Computed values

PBEsol (partly with r²SCAN force constants) + T-matrix and Boltzmann transport run on zinc-blende Ge0.5Si0.5 in F-43m, point defect Fe_Si, ordered model, charge -2, 4 unpaired electrons, no free-carrier scattering (remark: the same calculation in r2SCAN missed its lab check on dopants that give free carriers; leaves out scattering by the defect's spin or reorientation; the real, disordered material conducts heat much less well; sensitive to a small gap between the defect's levels) finished: lattice heat conductivity for 1 × 10¹⁷ defects per cubic centimetre at 300 K = 108 W/m-K, lattice thermal conductivity κL (300 K, 1e18 defects/cm³) = 101 W/m-K, κ_lat(300 K) at a defect concentration of 1×10¹⁹ cm⁻³ = 75.6 W/m-K, lattice heat conductivity for 1 × 10²⁰ defects per cubic centimetre at 300 K = 39.8 W/m-K, lattice part of the thermal conductivity at 300 K with 1 × 10²¹ defects per cm³ = 15.3 W/m-K
r²SCAN + T-matrix and Boltzmann transport run on rutile SnO2 in P42/mnm, As on O's site, charge +5, As relaxed off the site, like an interstitial beside a vacancy, no free-carrier scattering, 1e20 defects/cm³, averaged over directions (remark: this method missed its lab check on dopants that give free carriers; the defect's scattering is probably a little low; its structure depends on the supercell's size) finished: lattice thermal conductivity (T = 300 K, boundary mean free path Λb = 20 nm) = 7.10 W/m-K, lattice thermal conductivity (T = 300 K, boundary mean free path Λb = 100 nm) = 10.2 W/m-K, lattice thermal conductivity (T = 300 K, boundary mean free path Λb = 1000 nm) = 14.2 W/m-K
r²SCAN + T-matrix and Boltzmann transport run on 4H-silicon carbide, point defect Fe_Si, 4H polytype, hexagonal (h) Si site, charge +2, 2 unpaired electrons, no free-carrier scattering, 1e20 defects/cm³, averaged over directions (remark: this method missed its lab check on dopants that give free carriers; leaves out scattering by the defect's spin or reorientation) finished: lattice thermal conductivity κL at 300 K in the mass-only approximation for defect scattering = 283 W/m-K
PBEsol (partly with r²SCAN force constants) + T-matrix and Boltzmann transport run on α-gallium oxide, point defect Zn_Ga, charge +1, 2 unpaired electrons, no free-carrier scattering, 1e20 defects/cm³, averaged over directions (remark: the same calculation in r2SCAN missed its lab check on dopants that give free carriers; leaves out scattering by the defect's spin or reorientation; the change in the bonds probably reaches beyond the atoms calculated; sensitive to a small gap between the defect's levels) finished: lattice thermal conductivity κL at 300 K in the mass-only approximation for defect scattering = 15.2 W/m-K